## antipolar orthorhombic (Pbca) HfO₂ doped with 6.25 cat.% Nd, charge-compensated by oxygen vacancies on 1.56% of the O sites, in-plane cell vectors of the polar phase's (001) plane scaled by -2% biaxial strain, own orientation of lowest energy, one special quasi-random Hf₃₀Nd₂O₆₃ cell
r²SCAN+rVV10 results
average QTAIM atomic charge of Nd: 2.20 e
average QTAIM atomic charge of Hf: 2.72 e
average QTAIM atomic charge of O: -1.37 e